Within HSE06 ΔSCF on r2SCAN geometries, a substitutional Ge impurity at the Si site next to a substitutional N impurity at the C site in 4H-silicon carbide (P6<sub>3</sub>mc) (4H polytype, charge +1, on the Si site with 4 C at 1.89 to 1.90 Å and the C site with 4 Si at 1.88 to 1.90 Å, atom: Ge with 3 C at 1.93 Å and 1 N at 2.03 Å, part of the defect) (remark: such values missed their lab check) is found to have a core-level Ge 2p binding-energy shift (relative to Ge on Si's site at charge 0) of 1.04 eV.
Within PBEsol ΔSCF on r2SCAN geometries, a substitutional Ge impurity at the Zr site next to a substitutional Si impurity at the Zr site in baddeleyite (zirconia) (charge -2, atom: Ge with 3 O at 1.89 to 2.32 Å, part of the defect) (remark: such values missed their lab check) is found to have a core-level Ge 2p binding-energy shift (relative to Ge on Zr's site at charge 0) of -1.52 eV.
A Ge atom (bonded to 2 Si at 2.41 to 2.58 Å and 2 Ge at 2.45 to 2.46 Å; 4.2 Å from the defect's centre; 7.7 Å into the Si0.5Ge0.5 from the other interface) at interstitial H (charge -1; 7.9 Å into the Si0.5Ge0.5 from the interface) in a stack of SiO<sub>2</sub>/strained-Si<sub>0.5</sub>Ge<sub>0.5</sub>(001) (in-plane lattice constant of Si) was studied in HSE06 ΔSCF (remark: atoms' shifts narrowly missed their lab check; one small model of the interface; the alloy is an ordered stand-in), where its core-level Ge 2p binding-energy shift (relative to the mean line inside the Si0.5Ge0.5 without the defect) equals -0.71 eV.
As on Ge's site next to Bi on Ge's site in diamond-cubic Ge (Fd-3m) (at the measured lattice, charge 0, atom: Ge with 1 As at 2.44 Å and 3 Ge at 2.45 to 2.46 Å, 2.4 Å from the defect) was studied in HSE06 ΔSCF on r2SCAN geometries (remark: such values missed their lab check; one k-point can split like atoms by about 0.3 eV), where its core-level Ge 2p binding-energy shift (relative to the perfect crystal) equals 0.06 eV.
A substitutional Pt impurity at the Ge site in rutile germanium dioxide (charge 0, atom: Ge with 6 O at 1.86 to 1.92 Å, 2.9 Å from the defect) was studied in HSE06 ΔSCF on r2SCAN geometries (remark: such values missed their lab check), where its core-level Ge 2p binding-energy shift (relative to the perfect crystal) equals -0.16 eV.
A substitutional Ge impurity at the Si site next to a substitutional Ti impurity at the Si site in beta-silicon nitride (charge 0, atom: Ge with 4 N at 1.82 to 1.83 Å, part of the defect) was studied in PBEsol ΔSCF on r2SCAN geometries (remark: such values missed their lab check), where its core-level Ge 2p binding-energy shift (relative to Ge on Si's site at charge 0) equals -0.05 eV.
Within r2SCAN ΔSCF, a substitutional Ge impurity at the Ga site next to a substitutional Sc impurity at the Ga site in alpha-gallium nitride (charge +1, atom: Ge with 4 N at 1.86 to 1.89 Å, part of the defect) (remark: such values missed their lab check) is found to have a core-level Ge 2p binding-energy shift (relative to Ge on Ga's site at charge +1) of -0.07 eV, an initial-state part of the Ge 2p shift (relative to Ge on Ga's site at charge +1) of -0.07 eV and a final-state (screening) part of the Ge 2p shift (relative to Ge on Ga's site at charge +1) of 0.00 eV.